First-principles data

crystal & system & theory & remark & +1/0 transition energy above the valence-band top of single-layer WSe2 [eV] & 0/-1 transition energy above the valence-band top of single-layer WSe2 [eV] \\
\hline
V_O + N near the interface of amorphous Al2O3 on single-layer WSe2 & 1.7 Å deep in a-Al2O3, measured from interface 1 & TASK & one site in one model; one charge is only metastable; the same calculation in HSE06 missed its lab check & -0.88 & -0.48 \\